First-principles data

Formula  Space group  System  Theory  Remark  Total magnetic moment per atom [μB/atom]  measured
FeNiO$_2$  P4/mmm, tetragonal  -  GGA-PBE  -  1.50  -
Fe$_5$Pt$_2$Ni$_4$Ag  Pmm2, orthorhombic  +2.25% shear strain between [010] and [001]  LDA (VWN)  -  1.36  -
Sr$_2$ScVO$_5$  Ima2, orthorhombic  -  PBE+U  -  0.22  -
WReS$_3$Se  P3m1, trigonal  -  HSE  -  0.12  -
CrTiN$_2$  P4/mmm, tetragonal  -3% uniaxial strain along [001]  LDA  -  0.57  -
Ni3Fe  I4/mmm  -  revPBE  -  1.15  Fe0.25Ni0.75 (Pm-3m): saturation moment per atom = 1.22 μB (single crystal, 300 K, atomically ordered, volume magnetization)
MgGdNi4  F-43m  -  WC  -  1.15  -
infinite-layer SrFeO$_2$  P4/mmm, tetragonal  spins alternating (100) planes  GGA-PBE  -  0.00  -
Y$_2$Ti$_2$O$_3$S$_3$  P$\bar{4}$m2, tetragonal  at 5 GPa  GGA-PBEsol  -  0.07  -
Sr$_4$MnSn$_3$O$_{12}$  P4/mmm, tetragonal  -  PBE+U  -  0.17  -
double perovskite La$_2$CrFeO$_6$  R$\bar{3}$, rhombohedral  -1% uniaxial strain along [0001]  AM05  not the ground state  0.74  -
MnFeCo$_2$Ni$_4$  Pmm2, orthorhombic  -  r²SCAN  -  1.55  -
Ni (nickel)  I4/mmm, tetragonal  at 8 GPa  r²SCAN  -  0.62  Ni (fcc, Fm-3m) at ambient pressure: saturation moment per atom = 0.61 μB (0 K)
L12 Ni$_3$Pt  -  -  LDA  -  0.46  saturation moment per atom = 0.38 μB (Cu3Au type (L1_2), ordered, annealed, ordered; extrapolated to 0 K)
Ba2TiRuO6  P4/mmm  -1% biaxial strain in the (001) plane  TPSS  doubtful  0.11  -
K$_2$CoNiF$_6$  P4/mmm, tetragonal  +1% biaxial strain in the (001) plane  GGA-PBEsol  doubtful: the cells may be in different spin or electronic states, so their differences needn't come from the stated change  0.50  -
L21 Ni$_2$MnGa  -  +1.5% uniaxial strain along [111]  GGA-PBE  -  1.02  unstrained Ni2MnGa (Fm-3m): saturation moment per atom = 1.05 μB
Ba$_2$FeTeO$_6$  I4/mmm, tetragonal  -  GGA-PBEsol  -  0.42  -
Mn$_2$FeCo  P4/mmm, tetragonal  -2% uniaxial strain along [001]  revPBE  -  1.78  -
CoNi$_2$P$_3$  Cmc2$_1$, orthorhombic  -  GGA-PBE  -  0.00  -
HfNbTi2O8  C2/m  -  WC  -  0.06  -
H2MnFeO4  Pmc21  at 4 GPa  WC  -  0.12  -
MnNi$_2$Si  Fm$\bar{3}$m, cubic  -  GGA-PBE  -  0.93  -
KNaNiF$_4$  Fmm2, orthorhombic  -1% biaxial strain in the (001) plane  r²SCAN  -  0.00  -
Mn2HgSn  Pmmm  -  GGA-PBEsol  -  0.00  -
Cr$_2$SbTe  P$\bar{6}$m2, hexagonal  +2.4% biaxial strain in the (0001) plane, other dimensions held  LDA  -  1.69  -
Co$_3$Ir  Pmm2, orthorhombic  +2% biaxial strain in the (001) plane  GGA-PBEsol  -  1.31  -
MnCoTe$_2$  P$\bar{3}$m1, trigonal  -  RPBE  -  1.47  -
Pb$_2$TiTaO$_6$  P4/mmm, tetragonal  on the lattice of Ba2TiTaO6  GGA-PBEsol  -  0.04  -
Rh3Co7  P3m1  -1% biaxial strain in the (0001) plane  GGA-PBEsol  -  1.22  -
Hf$_6$Zr$_3$Mo$_4$Ni  P6$_3$/mmc, hexagonal  -  GGA-PBE  -  0.00  -
Mn$_4$HgPb  P$\bar{6}$m2, hexagonal  +1.2% biaxial strain in the (10-10) plane  GGA-PBEsol  -  0.03  -